Simulation summary

| Formula | Case | Method | Dipole moment (0.35 Å apart) [D] | Dipole moment (0.4 Å apart) [D] | Dipole moment (0.45 Å apart) [D] | Dipole moment (0.5 Å apart) [D] | Dipole moment (0.6 Å apart) [D] | Dipole moment (0.7 Å apart) [D] |
|---|---|---|---|---|---|---|---|---|
| an isolated pair of neutral Co and Au atoms | lowest electronic state found, positive if the Au end is positive | scalar-relativistic r2SCAN | 1.57 | 2.70 | 3.07 | 2.50 | 0.15 | 0.61 |